Simulation summary

At the r2SCAN+rVV10 level, the reaction H2Se(g) → SeH* + H* (dissociative adsorption) at the two atoms of one dimer (bare Si and bare Si) on 2×1-reconstructed Si(001), otherwise Cl-terminated (2.36 nm² supercell) (remark: not checked against measurements) shows an E_ads of the unreacted molecule (negative = bound) of -1.21 eV and an energy of the product relative to the separated reactants of -2.92 eV.
At the HSE06-D3(BJ)//r2SCAN+rVV10 with a CCSD(T) cluster correction level, the etch step (*O)3Si(OH) + H3PO4(g) → (*O)2Si(OH)(OPO(OH)2) + *OH (H3PO4 breaking the Si-O back bond) on α-cristobalite SiO2(101) with 4.9 single silanols per nm² (1.63 nm² cell) (remark: not checked against measurements) shows an adsorption energy ΔE_ads of the unreacted species (more negative = more strongly bound) of -1.33 eV and an E(product) − E(separated reactants) of -0.08 eV.
According to r2SCAN+rVV10, the reaction Si-H* + HfCl4 → Si-HfCl3* + HCl (ligand exchange on a hydrogen-ended surface) on Si0.5Ge0.5(100)-(2×1):H surface (one H per dimer atom) (1.22 nm² supercell) (remark: not checked against measurements; one random arrangement of the alloy) has an E_ads of the unreacted molecule (negative = bound) of -0.47 eV, a net reaction energy including product desorption, from separated reactants to separated products of 1.41 eV, an energy of reaction from isolated reactants to adsorbed products, before any product desorbs of 0.98 eV and a desorption energy of the gas-phase product of 0.43 eV.